DFT results

r2SCAN gives ScY2P2 [P4/mbm] a lightness in the CIE L*a*b* color space of 68, an a* value of 1, a b* (CIELAB color) of 0.00 and a CIE 1976 a,b chroma of 1.
r2SCAN gives Rh3NbMg2 [P-3m1] a real part of the dielectric constant at a wavelength of 633 nm of 6.6 and an imaginary part of the relative permittivity at 633 nm of 20.
r2SCAN gives CoPTe [Pmn2_1] a number of electrons in occupied 5p states per Te atom of 4.0 and a mean energy of the filled tellurium 5p states measured from the Fermi level of -4.55 eV.
r2SCAN predicts that Pd7InBi2Te2 [I4/mmm] has a worst-axis resistivity scaling figure of merit ρ0 × λ of 45.2 ×10⁻¹⁶ Ω m².